Calculated properties

O vacancy with added 2 H near the interface of Hf0.5Zr0.5O2/SiO2 on Si(001), 0.1 Å into the amorphous SiO2 from interface 2, the first interface of SiO2 with Hf0.5Zr0.5O2 | HISS (remark: one site in one model; not checked against measurements) | passivation energy E_pass vs. molecular H2 (E_F = E_v + E_g/2 of Si, exothermic if negative) -0.73 eV
polar orthorhombic Hf0.5Zr0.5O2 (Pca2₁) with C on 3.12% of anion sites, charge-compensated by vacancies on 3.12% of O sites, zero external stress, single Hf16Zr16C2O60 SQS cell, lowest-lying free (unconstrained) switching path found, 32-f.u. cell | HSE06 on r2SCAN+rVV10 geometries | calculated band gap (at the transition state) 3.42 eV
β-Si3N4(0001) slab terminated by 6.0 NH2 and 6.0 NH per square nanometer of surface, C atom (in a molecule with no bond to the surface; bonded to 3 H and C; one of 3 alike) of intact adsorbed (2,4-dimethylpentadienyl)(ethylcyclopentadienyl)ruthenium, surface concentration Γ = 0.67 nm⁻² | r2SCAN+rVV10 | bonded C–H distance 1.09 Å | bond length d(C-C) 1.50 Å | perpendicular height above the outermost heavy atom of the adsorbate-free substrate 5.1 Å
rhombohedral lanthanum aluminium oxide (space group R-3c, rhombohedral), Y incorporated on the La sublattice (YLa) | DFT (r2SCAN) | Bader charge of the Y atom in charge state 0 2.26 e
alpha-aluminum(III) oxide (space group R-3c, rhombohedral), Sc incorporated on the Al sublattice (ScAl), spin-polarized, total moment 0 μB at charge state 0 and 1 μB at charge state -1 | DD-r2SCAN | mass-weighted displacement ΔQ between charge states 0 and -1 1.11 amu^½ Å | max. atomic displacement, 0/-1 0.12 Å
3C-SiC (space group F-43m), B on C's site next to a vacancy of C, 3C polytype, charge 0, spin 1/2, about Cs symmetry, nucleus: B with 4 Si at 1.92 to 1.97 Å, part of the defect, 4.62 Å from the atom with the most spin | hybrid DFT (HSE06) | C_Q(¹¹B) 0.81 MHz | electric field gradient asymmetry parameter 0.30 | local spin population from Voronoi analysis 0.001 electrons | p contribution to the site's PAW-sphere spin magnetisation 0.001 electrons
P vacancy near the interface of Al2O3 on InP(001) with In surface termination, 7.9 Å into the InP from interface 2, the lower cation-terminated (001) face of InP against Al2O3, at a site bonded to 4 In | hybrid DFT (HSE06) (remark: one site in one model; this method missed its lab check) | isotropic hyperfine coupling constant A_iso of the 115In nucleus with the most spin density, charge state +2 795.2 MHz
TiBr4* on Al3Ti(110) (Al-terminated) with 7.1 Br per nm² pre-adsorbed, slab cell with a surface area of 1.4 nm² | r2SCAN+rVV10//rev-vdW-DF2 (remark: the same calculation in rev-vdW-DF2 missed its lab check on clean surfaces; the surface itself rearranges; the layer has a lower arrangement that the search missed; may include a further rebuilding of the surface) | surface binding energy of the adsorbate, E_b (negative if bound) -0.47 eV
w-aluminium nitride, B incorporated on the Al sublattice neighboring B incorporated on the Al sublattice (BAl–BAl), charge state -1, total spin 1/2, approximate point group C1 | hybrid DFT (HSE06) (remark: this charge is never the stable one) | sum of Al atomic spin populations 0.28 electrons | sum of B atomic spin populations 0.47 electrons | sum of N atomic spin populations 0.25 electrons
a-GaZnO (Ga:Zn = 5:1), O atom (bonded to 3 Ga and 1 Zn; 3.99 Å from the defect) at an O vacancy holding one H (charge +1; as H on metal; the missing O was bonded to 3 Ga; nearest metals Ga at 1.7 Å, Ga at 2.7 Å, Ga at 2.8 Å, Ga at 3.1 Å and Ga at 3.4 Å) | DFT (r2SCAN) (remark: such values missed their lab check; a learned potential made the glass) | ¹⁷O NMR quadrupolar coupling parameter C_Q -2.66 MHz | quadrupolar asymmetry parameter η_Q 0.51
bixbyite diindium trioxide, Mg incorporated on the In sublattice neighboring Si incorporated on the In sublattice (MgIn–SiIn), charge +1, spin 1/2, on the In site with 6 O at a mean 2.18 Å and the In site with 6 O at a mean 2.19 Å, about C1 symmetry, nucleus: Si with 4 O at 1.66 to 1.70 Å, part of the defect, 2.81 Å from the atom with the most spin | hybrid DFT (HSE06) (remark: a lower, rearranged state exists; the isotropic part lacks core polarization) | ²⁹Si A-tensor principal component of least magnitude 2.48 MHz | median-magnitude eigenvalue of A(²⁹Si) 3.60 MHz | ²⁹Si A-tensor eigenvalue of greatest magnitude 3.79 MHz
hafnium zirconate (space group Pc, monoclinic), Mg incorporated on the Hf sublattice neighboring Sc incorporated on the Hf sublattice (MgHf–ScHf), polar orthorhombic phase, Hf and Zr in alternate (001) planes, charge -1, atom: Sc with 7 O at 2.10 to 2.37 Å, part of the defect | DFT (r2SCAN) | ground-state partial charge on scandium from Bader analysis 2.11 e
amorphous SiO2 with 4.1 F per nm², etch step (*O)SiF3 + Cl(g) → *O• + SiClF3(g) (Cl• breaking the last Si-O back bond, from the Si side; once the site has reacted with 1 HF), at a site where one Si atom starts bonded to F at 1.56, F at 1.56, F at 1.57, O at 1.60 Å, 1.45 nm² cell | r2SCAN+rVV10 (remark: this method missed its lab check on barriers; one patch of a glass that a learned potential made; one site of one small amorphous model; semilocal DFT tends to lower or remove radicals' barriers; the surface is metastable, as it has a lower form) | activation energy from the adsorbed state 1.05 eV | E_TS − E_products(ads) 0.03 eV | largest cumulative energy rise from any state to a later one on the reaction and desorption pathway 1.50 eV
Ga2O3 in the amorphous state, O atom (bonded to 3 Ga at 1.86 to 1.93 Å) (the lower in coupling of 2 such), pristine, quenched model 6 | HSE06 on r2SCAN geometries (remark: such values missed their lab check; a learned potential made the glass) | ¹⁷O NMR quadrupolar coupling parameter C_Q 5.57 MHz
AlTi2N (space group P6_3/mmc, hexagonal), interstitial C diffusion, stable configuration: substitutional C on the N sublattice plus the ejected N atom | r2SCAN+rVV10 on rescaled r2SCAN geometries (remark: not checked against measurements; the lowest interstitial has a host atom off its site, which may take a high barrier to reach; in the undisturbed crystal it would dissolve less, bind to vacancies more strongly and perhaps move faster; reaching this path from the most stable site may cost more) | diffusion barrier in the (001) plane without zero-point correction 1.84 eV | ZPE-corrected (001) in-plane migration barrier (ZPE from r2SCAN) 1.78 eV
diffusion of the pair of substitutional B and a vacancy on Si sites along the (114)[1-10] symmetric tilt grain boundary in C11b WSi2 | DFT (PBEsol) (remark: not checked against measurements) | E_seg relative to the same defect in bulk WSi2 (negative = bound) -3.00 eV